DFT results

formula; system; functional; remark; standard free energy change ΔG° at 25 °C [kJ mol⁻¹]
aqueous conversion of [MoF2(OH)2(H2O)2] (distorted octahedral, triplet) to [MoOF2(H2O)3] (octahedral, singlet); equation balanced using liquid H2O; LC-ωPBE-D3(BJ)/SMD//B3LYP-D4 with no outer waters; not checked against measurements; 49.6
aqueous conversion of [Hf(C2O4)(OH)3(H2O)]⁻ (distorted octahedral, singlet, ligand bound by 2 carboxyl O) to [Hf(C2O4)(OH)3(H2O)2]⁻ (pentagonal bipyramidal, singlet, ligand bound by 2 carboxyl O); "balanced by liquid water; ligand, in any protonation state: oxalate"; r2SCAN-D4/SMD//B3LYP-D4 with no outer waters; not checked against measurements; 21.4